With DFT (PBEsol), we obtain for TaNbCN (#187) (-1% equibiaxial strain in (0001)) a perpendicular strain ε⊥ along the (0001) normal of 0.331 %. With DFT (PBE), we obtain for wurtzite BN (-2.25% equibiaxial strain in (0001)) a perpendicular strain ε⊥ along the (0001) normal of 0.265 %. With DFT (PBE), we obtain for V2STe2 (#156) (-1.2% equibiaxial strain in (0001)) a perpendicular strain ε⊥ along the (0001) normal of 0.283 %. Calculations on CsAg3O2 (P-3m1) (+0.8% biaxial strain in the (0001) plane) with DFT (PBE) yield a perpendicular strain ε⊥ along the (0001) normal of -0.754 %. Calculations on Sc2In2AlN5 (R3m) (+1.6% biaxial strain in the (0001) plane) with DFT (PBEsol) yield a perpendicular strain ε⊥ along the (0001) normal of -0.765 %. Calculations on RbNiCl3 (P63/mmc) (-2% biaxial strain in the (0001) plane) with DFT (PBEsol) yield a perpendicular strain ε⊥ along the (0001) normal of 0.675 %. Calculations on δ-WN (P-6m2) (-1.6% biaxial strain in the (0001) plane) with DFT (PBEsol) yield a perpendicular strain ε⊥ along the (0001) normal of 1.111 %. With PBE+D3(BJ), we obtain for WS2 (#194) (-0.8% equibiaxial strain in (0001)) a perpendicular strain ε⊥ along the (0001) normal of 0.265 %. Calculations on 4H-SiC (#186) (+3% equibiaxial strain in (0001)) with DFT (PBE) yield a perpendicular strain ε⊥ along the (0001) normal of -0.524 %. Calculations on Al2SeS (P3m1) (-0.8% biaxial strain in the (0001) plane) with PBE+D3(BJ) yield a perpendicular strain ε⊥ along the (0001) normal of 0.423 %. Calculations on TaWS4 (P-6m2) (-2% biaxial strain in the (0001) plane) with PBE+D3(BJ) yield a perpendicular strain ε⊥ along the (0001) normal of 0.487 %. Calculations on MgZn3O4 (#156) (+0.5% equibiaxial strain in (0001)) with DFT (PBE) yield a perpendicular strain ε⊥ along the (0001) normal of -0.486 %. Calculations on Ru2Cu5Al5 (#146) (+1% equibiaxial strain in (0001)) with DFT (PBE) yield a perpendicular strain ε⊥ along the (0001) normal of -0.734 %. With DFT (PBEsol), we obtain for CaSrNF (R3m) (-0.5% biaxial strain in the (0001) plane) a perpendicular strain ε⊥ along the (0001) normal of 0.339 %. Calculations on GeBiSb3Te7 (#156) (-3.6% equibiaxial strain in (0001)) with rev-vdW-DF2 yield a perpendicular strain ε⊥ along the (0001) normal of 4.029 %. Calculations on Zn2STe (#160) (+0.8% equibiaxial strain in (0001)) with DFT (PBEsol) yield a perpendicular strain ε⊥ along the (0001) normal of -0.485 %.